First-principles data

Crystal; Case; Functional; Remark; Result
amorphous In-Ga-Zn oxide (In:Ga:Zn = 2:3:1); "O atom (bonded to 1 In and 2 Ga; 3.88 Å from the defect) at an O vacancy holding one H (charge +1; as H on metal; the missing O was bonded to 1 In and 2 Ga; nearest metals Ga at 1.8 Å, In at 2.2 Å, Ga at 2.9 Å, Ga at 3.4 Å and Ga at 3.6 Å)"; DFT (r2SCAN); "not checked against measurements; a learned potential made the glass; includes a lasting rearrangement of the glass; without the cell's charged background, about 0.2 eV higher per unit of positive charge; with the core hole its sign may differ"; "initial-state O 1s binding energy relative to the average for oxygen in the defect-free film -0.07 eV; change in the atom's initial-state O 1s binding energy on introducing the defect -0.10 eV"
amorphous In-Zn oxide (In:Zn = 1:3); "O atom (bonded to 1 In and 3 Zn; 3.05 Å from the defect) at an O vacancy holding two H (charge +2; as one H on metal and a hydroxyl; the missing O was bonded to 1 In and 3 Zn; nearest metals Zn at 2.0 Å, Zn at 2.3 Å, Zn at 2.4 Å, In at 2.4 Å and Zn at 3.2 Å)"; DFT (r2SCAN); "not checked against measurements; a learned potential made the glass; without the cell's charged background, about 0.2 eV higher per unit of positive charge; with the core hole its sign may differ"; "initial-state O 1s binding energy relative to the average for oxygen in the defect-free film 0.44 eV; change in the atom's initial-state O 1s binding energy on introducing the defect 0.23 eV"
a-InGaZnO₄ (cooling rate 270 K/ps); "O atom (bonded to 1 In, 2 Ga and 1 Zn; 3.58 Å from the defect) at interstitial H (charge +1; as a hydroxyl; nearest metals Ga at 2.3 Å, Ga at 2.5 Å, In at 3.2 Å, Ga at 3.4 Å and In at 3.5 Å)"; DFT (r2SCAN); "not checked against measurements; a learned potential made the glass; includes a lasting rearrangement of the glass; without the cell's charged background, about 0.2 eV higher per unit of positive charge; with the core hole its sign may differ"; "initial-state O 1s binding energy relative to the average for oxygen in the defect-free film 0.52 eV; change in the atom's initial-state O 1s binding energy on introducing the defect -0.20 eV"
amorphous HfO₂ on an amorphous In₃GaZn₂O₈ substrate; model's only O atom bonded to two Hf and two In in the amorphous HfO2 in a stack; PBEsol on HSE06 geometries; "atoms' shifts narrowly missed their lab check; one small model of the interface; includes this model's interface dipole"; initial-state ΔEB(O 1s) relative to the mean EB inside amorphous In₃GaZn₂O₈ 0.26 eV
amorphous In-Ga-Zn oxide (In:Ga:Zn = 1:1:2); "O atom (bonded to 2 In and 1 Zn; 3.18 Å from the defect) at interstitial H (charge -1; as a hydroxyl; nearest metals Zn at 2.4 Å, Zn at 2.4 Å, Zn at 2.5 Å, Ga at 2.8 Å and In at 3.0 Å)"; DFT (r2SCAN); "not checked against measurements; a learned potential made the glass; it may ionize in a larger cell; metals trap two of the electrons, and in HSE06 such forms are almost never as stable as charge +1; without the cell's charged background, about 0.2 eV higher per unit of positive charge; with the core hole its sign may differ"; "initial-state O 1s binding energy relative to the average for oxygen in the defect-free film -0.65 eV; change in the atom's initial-state O 1s binding energy on introducing the defect -0.03 eV"
amorphous In-Ga-Zn-O (In:Ga:Zn = 1:2:1); "O atom (bonded to 2 In and 1 Ga; 3.34 Å from the defect) at interstitial H (charge -1; as a hydroxyl; nearest metals Ga at 2.4 Å, In at 2.5 Å, Ga at 3.0 Å, In at 3.3 Å and Ga at 3.3 Å)"; DFT (r2SCAN); "not checked against measurements; a learned potential made the glass; metals trap two of the electrons, and in HSE06 such forms are almost never as stable as charge +1; includes a lasting rearrangement of the glass; without the cell's charged background, about 0.2 eV higher per unit of positive charge; with the core hole its sign may differ"; "initial-state O 1s binding energy relative to the average for oxygen in the defect-free film 0.05 eV; change in the atom's initial-state O 1s binding energy on introducing the defect -0.12 eV"
a-In-Zn-O (cation ratio In:Zn = 1:1); "O atom (bonded to 4 Zn; 3.84 Å from the defect) at interstitial H (charge +1; as a hydroxyl; nearest metals Zn at 2.5 Å, Zn at 2.6 Å, Zn at 2.6 Å, Zn at 2.7 Å and Zn at 2.7 Å)"; DFT (r2SCAN); "not checked against measurements; a learned potential made the glass; the structure isn't a minimum in HSE06; includes a lasting rearrangement of the glass; without the cell's charged background, about 0.2 eV higher per unit of positive charge; with the core hole its sign may differ"; "initial-state O 1s binding energy relative to the average for oxygen in the defect-free film 0.47 eV; change in the atom's initial-state O 1s binding energy on introducing the defect 0.19 eV"
amorphous In-Ga-Zn-O (In:Ga:Zn = 2:1:2); "O atom (bonded to 2 In and 1 Zn; 3.79 Å from the defect) at interstitial H (charge -1; as H on metal; nearest metals Zn at 1.8 Å, In at 1.9 Å, Zn at 2.4 Å, In at 3.3 Å and Zn at 3.4 Å)"; DFT (r2SCAN); "not checked against measurements; a learned potential made the glass; usually not the lowest form at this charge; without the cell's charged background, about 0.2 eV higher per unit of positive charge; with the core hole its sign may differ"; "initial-state O 1s binding energy relative to the average for oxygen in the defect-free film -0.99 eV; change in the atom's initial-state O 1s binding energy on introducing the defect -0.18 eV"
amorphous In-Ga-Zn-O (In:Ga:Zn = 3:2:1); "O atom (bonded to 2 In and 1 Ga; 3.47 Å from the defect) at an O vacancy (charge +2; the missing O was bonded to 3 In and 1 Ga; nearest metals Ga at 2.1 Å, In at 2.3 Å, In at 2.4 Å, In at 2.8 Å and Zn at 2.9 Å)"; DFT (r2SCAN); "not checked against measurements; a learned potential made the glass; includes a lasting rearrangement of the glass; without the cell's charged background, about 0.2 eV higher per unit of positive charge; with the core hole its sign may differ"; "initial-state O 1s binding energy relative to the average for oxygen in the defect-free film -0.20 eV; change in the atom's initial-state O 1s binding energy on introducing the defect 0.14 eV"
amorphous In-Ga-Zn oxide (In:Ga:Zn = 10:1:1); "O atom (neighbours In at 2.11 Å (which has 6 O), In at 2.12 Å (6 O), In at 2.14 Å (5 O), In at 2.32 Å (6 O); 3.54 Å from the defect) at an O vacancy (charge +2; the missing O was bonded to 3 In; nearest metals In at 1.9 Å, In at 2.2 Å, In at 2.6 Å, In at 3.5 Å and In at 3.7 Å)"; DFT (r2SCAN); "not checked against measurements; a learned potential made the glass; the structure isn't a minimum in HSE06; includes a lasting rearrangement of the glass; without the cell's charged background, about 0.2 eV higher per unit of positive charge; with the core hole its sign may differ"; "initial-state O 1s binding energy relative to the average for oxygen in the defect-free film 0.35 eV; change in the atom's initial-state O 1s binding energy on introducing the defect 0.55 eV"
amorphous In-Ga-Zn oxide (In:Ga:Zn = 3:1:1); "O atom (bonded to 2 In and 1 Ga; 3.07 Å from the defect) at an O vacancy holding two H (charge +2; as one H on metal and a hydroxyl; the missing O was bonded to 2 In and 2 Zn; nearest metals In at 2.0 Å, Zn at 2.2 Å, In at 2.4 Å, Zn at 2.7 Å and Zn at 3.1 Å)"; DFT (r2SCAN); "not checked against measurements; a learned potential made the glass; without the cell's charged background, about 0.2 eV higher per unit of positive charge; with the core hole its sign may differ"; "initial-state O 1s binding energy relative to the average for oxygen in the defect-free film 0.31 eV; change in the atom's initial-state O 1s binding energy on introducing the defect 0.02 eV"
amorphous In-Ga-Zn-O (In:Ga:Zn = 3:1:2); "O atom (bonded to 3 In and 1 Ga; 3.15 Å from the defect) at interstitial H (charge -1; as a hydroxyl; nearest metals Ga at 2.3 Å, In at 2.7 Å, In at 2.7 Å, Zn at 3.1 Å and In at 3.2 Å)"; DFT (r2SCAN); "not checked against measurements; a learned potential made the glass; metals trap two of the electrons, and in HSE06 such forms are almost never as stable as charge +1; includes a lasting rearrangement of the glass; without the cell's charged background, about 0.2 eV higher per unit of positive charge; with the core hole its sign may differ"; "initial-state O 1s binding energy relative to the average for oxygen in the defect-free film -0.14 eV; change in the atom's initial-state O 1s binding energy on introducing the defect 0.06 eV"
amorphous In-Ga-Zn oxide (In:Ga:Zn = 2:1:3); "O atom (of a hydroxyl; neighbours Zn at 1.98 Å (which has 4 O), Zn at 2.00 Å (4 O), Zn at 2.09 Å (4 O); H at 1.022 Å; 1.02 Å from the defect) at interstitial H (charge +1; as a hydroxyl; nearest metals Zn at 2.3 Å, Zn at 2.3 Å, Zn at 2.7 Å, Zn at 2.7 Å and Ga at 2.8 Å)"; DFT (r2SCAN); "not checked against measurements; a learned potential made the glass; without the cell's charged background, about 0.2 eV higher per unit of positive charge; with the core hole its sign may differ"; "initial-state O 1s binding energy relative to the average for oxygen in the defect-free film 0.38 eV; change in the atom's initial-state O 1s binding energy on introducing the defect 1.40 eV"
In₂O₃ in the amorphous phase; "O atom (bonded to 4 In; 3.51 Å from the defect) at interstitial H (charge -1; as H on metal; nearest metals In at 1.8 Å, In at 2.2 Å, In at 2.8 Å, In at 3.4 Å and In at 3.5 Å)"; DFT (r2SCAN); "not checked against measurements; a learned potential made the glass; usually not the lowest form at this charge; without the cell's charged background, about 0.2 eV higher per unit of positive charge; with the core hole its sign may differ"; "initial-state O 1s binding energy relative to the average for oxygen in the defect-free film -0.37 eV; change in the atom's initial-state O 1s binding energy on introducing the defect -0.01 eV"
amorphous In-Ga-Zn-O (In:Ga:Zn = 1:3:6); "O atom (bonded to 3 Ga; 2.87 Å from the defect) at an O vacancy holding one H (charge +1; as H on metal; the missing O was bonded to 2 Ga and 2 Zn; nearest metals Ga at 1.8 Å, Ga at 2.3 Å, Zn at 2.3 Å, Zn at 2.5 Å and Zn at 3.2 Å)"; DFT (r2SCAN); "not checked against measurements; a learned potential made the glass; without the cell's charged background, about 0.2 eV higher per unit of positive charge; with the core hole its sign may differ"; "initial-state O 1s binding energy relative to the average for oxygen in the defect-free film 0.47 eV; change in the atom's initial-state O 1s binding energy on introducing the defect -0.23 eV"
a-In-Ga-O (cation ratio In:Ga = 3:1); "O atom (bonded to 3 In; 3.48 Å from the defect) at an O vacancy holding one H (charge +1; as H on metal; the missing O was bonded to 2 In and 1 Ga; nearest metals Ga at 1.8 Å, In at 2.6 Å, In at 2.6 Å, Ga at 2.9 Å and In at 3.6 Å)"; DFT (r2SCAN); "not checked against measurements; a learned potential made the glass; without the cell's charged background, about 0.2 eV higher per unit of positive charge; with the core hole its sign may differ"; "initial-state O 1s binding energy relative to the average for oxygen in the defect-free film 0.16 eV; change in the atom's initial-state O 1s binding energy on introducing the defect 0.16 eV"
amorphous In-Ga-Zn-O (In:Ga:Zn = 5:1:6); "O atom (bonded to 2 In and 2 Zn; to 3 In and 1 Zn without the defect; 2.24 Å from the defect) at an O vacancy (charge +2; the missing O was bonded to 2 In and 2 Zn; nearest metals Zn at 2.0 Å, Zn at 2.4 Å, In at 2.4 Å, In at 2.7 Å and Zn at 3.0 Å)"; DFT (r2SCAN); "not checked against measurements; a learned potential made the glass; without the cell's charged background, about 0.2 eV higher per unit of positive charge; with the core hole its sign may differ"; "initial-state O 1s binding energy relative to the average for oxygen in the defect-free film -0.11 eV; change in the atom's initial-state O 1s binding energy on introducing the defect 0.37 eV"
amorphous In-Ga-Zn-O (In:Ga:Zn = 1:3:2); "O atom (bonded to 2 Ga and 2 Zn; 3.04 Å from the defect) at an O vacancy holding one H (charge -1; as H on metal; the missing O was bonded to 1 In, 1 Ga and 2 Zn; nearest metals Ga at 1.5 Å, Zn at 1.9 Å, Zn at 2.6 Å, In at 2.7 Å and Ga at 3.6 Å)"; DFT (r2SCAN); "not checked against measurements; a learned potential made the glass; it may ionize in a larger cell; metals trap two of the electrons, and in HSE06 such forms are almost never as stable as charge +1; without the cell's charged background, about 0.2 eV higher per unit of positive charge; with the core hole its sign may differ"; "initial-state O 1s binding energy relative to the average for oxygen in the defect-free film 0.60 eV; change in the atom's initial-state O 1s binding energy on introducing the defect -0.15 eV"
amorphous In-Ga-Zn-O (In:Ga:Zn = 4:1:1); "O atom (bonded to 3 In; 3.07 Å from the defect) at interstitial H (charge +1; as a hydroxyl; nearest metals In at 2.7 Å, In at 2.8 Å, In at 2.9 Å, In at 3.0 Å and In at 3.1 Å)"; DFT (r2SCAN); "not checked against measurements; a learned potential made the glass; includes a lasting rearrangement of the glass; without the cell's charged background, about 0.2 eV higher per unit of positive charge; with the core hole its sign may differ"; "initial-state O 1s binding energy relative to the average for oxygen in the defect-free film -0.49 eV; change in the atom's initial-state O 1s binding energy on introducing the defect 0.12 eV"
amorphous In-Ga-Zn-O (In:Ga:Zn = 4:2:3); "O atom (bonded to 2 In and 1 Ga; 2.92 Å from the defect) at interstitial H (charge +1; as a hydroxyl; nearest metals Zn at 2.3 Å, Zn at 2.4 Å, Zn at 2.4 Å, In at 2.5 Å and Ga at 3.0 Å)"; DFT (r2SCAN); "not checked against measurements; a learned potential made the glass; without the cell's charged background, about 0.2 eV higher per unit of positive charge; with the core hole its sign may differ"; "initial-state O 1s binding energy relative to the average for oxygen in the defect-free film 0.40 eV; change in the atom's initial-state O 1s binding energy on introducing the defect 0.11 eV"
amorphous In-Ga-Zn-O (In:Ga:Zn = 5:1:3); "O atom (bonded to 2 In and 2 Zn; 3.00 Å from the defect) at an O vacancy holding one H (charge -1; as H on metal; the missing O was bonded to 1 Ga and 2 Zn; nearest metals Zn at 2.0 Å, Zn at 2.0 Å, Ga at 2.1 Å, In at 2.6 Å and Ga at 3.3 Å)"; DFT (r2SCAN); "not checked against measurements; a learned potential made the glass; metals trap two of the electrons, and in HSE06 such forms are almost never as stable as charge +1; without the cell's charged background, about 0.2 eV higher per unit of positive charge; with the core hole its sign may differ"; "initial-state O 1s binding energy relative to the average for oxygen in the defect-free film -0.09 eV; change in the atom's initial-state O 1s binding energy on introducing the defect 0.07 eV"
amorphous In-Ga-Zn-O (In:Ga:Zn = 2:1:1); "O atom (bonded to 2 In, 1 Ga and 1 Zn; 3.92 Å from the defect) at an O vacancy (charge +2; the missing O was bonded to 2 In and 1 Zn; nearest metals In at 2.5 Å, In at 2.5 Å, Zn at 2.6 Å, Ga at 2.7 Å and Ga at 3.4 Å)"; DFT (r2SCAN); "not checked against measurements; a learned potential made the glass; without the cell's charged background, about 0.2 eV higher per unit of positive charge; with the core hole its sign may differ"; "initial-state O 1s binding energy relative to the average for oxygen in the defect-free film 0.21 eV; change in the atom's initial-state O 1s binding energy on introducing the defect 0.17 eV"
Ga₂O₃ in the amorphous phase; "O atom (bonded to 3 Ga; 3.28 Å from the defect) at interstitial H (charge +1; as a hydroxyl; nearest metals Ga at 2.5 Å, Ga at 2.7 Å, Ga at 2.8 Å, Ga at 2.8 Å and Ga at 2.8 Å)"; DFT (r2SCAN); "not checked against measurements; a learned potential made the glass; without the cell's charged background, about 0.2 eV higher per unit of positive charge; with the core hole its sign may differ"; "initial-state O 1s binding energy relative to the average for oxygen in the defect-free film 0.53 eV; change in the atom's initial-state O 1s binding energy on introducing the defect 0.16 eV"
amorphous In-Ga-Zn-O (In:Ga:Zn = 2:2:1); "O atom (bonded to 2 In and 2 Ga; to 1 In and 2 Ga without the defect; 3.95 Å from the defect) at interstitial H (charge +1; as a hydroxyl; nearest metals Ga at 2.3 Å, Zn at 2.5 Å, Zn at 2.9 Å, In at 3.0 Å and In at 3.1 Å)"; DFT (r2SCAN); "not checked against measurements; a learned potential made the glass; without the cell's charged background, about 0.2 eV higher per unit of positive charge; with the core hole its sign may differ"; "initial-state O 1s binding energy relative to the average for oxygen in the defect-free film 0.49 eV; change in the atom's initial-state O 1s binding energy on introducing the defect 0.00 eV"
a-In-Zn-O (cation ratio In:Zn = 1:5); "O atom (bonded to 1 In and 3 Zn; 3.82 Å from the defect) at interstitial H (charge -1; as H on metal; nearest metals Zn at 1.7 Å, Zn at 1.9 Å, In at 2.5 Å, Zn at 2.6 Å and Zn at 2.7 Å)"; DFT (r2SCAN); "not checked against measurements; a learned potential made the glass; usually not the lowest form at this charge; without the cell's charged background, about 0.2 eV higher per unit of positive charge; with the core hole its sign may differ"; "initial-state O 1s binding energy relative to the average for oxygen in the defect-free film 0.22 eV; change in the atom's initial-state O 1s binding energy on introducing the defect -0.02 eV"